Simulation summary

Formula & Case & Method & Remark & Ground-state spin multiplicity \\
\hline
gaseous Pd(OH)(dmap) & name: (1-dimethylamino-2-propoxo)(hydroxo)palladium & ωB97M-V//ωB97X-D3(BJ) & - & 1 \\
gaseous Rh(PF3)4 & - & ωB97M-V//ωB97X-D3(BJ) & - & 2 \\
gaseous CoCp(thf)⁺ & cation of: (cyclopentadienyl)(tetrahydrofuran)cobalt & ωB97M-V//ωB97X-D3(BJ) & - & 4 \\
gaseous VCpF & name: (cyclopentadienyl)fluorovanadium & ωB97M-V//ωB97X-D3(BJ) & - & 4 \\
gaseous Co((CH3)3CNH)(acac) & acac: acetylacetonate & ωB97M-V//ωB97X-D3(BJ) & - & 4 \\
gaseous Co(acac)(C4H6) & name: (acetylacetonato)(butadiene)cobalt & ωB97M-V//ωB97X-D3(BJ) & spin-contaminated & 3 \\
gaseous Cu(CH3CH(CH3)O)(dmap) & dmap: 1-dimethylamino-2-propoxide & ωB97M-V//ωB97X-D3(BJ) & - & 2 \\
gaseous Cu(CH3CH(CH3)O)(acac) & acac: acetylacetonate & ωB97M-V//ωB97X-D3(BJ) & - & 2 \\